Simulation summary

Cl<sub>3</sub>NiTl (Pm-3m, cubic) by r2SCAN+U => net magnetic moment 0.00 μB per atom
Lu7Pt2S2 (Imm2) by PBE => net magnetic moment 0.00 μB per atom
CaIn<sub>4</sub>Pt (Cmcm, orthorhombic) by PBE => net magnetic moment 0.00 μB per atom
scheelite-type terbium chromate(V) by r2SCAN+U (remark: 4f moments left out; the magnetic order is undecided) => net magnetic moment 0.00 μB per atom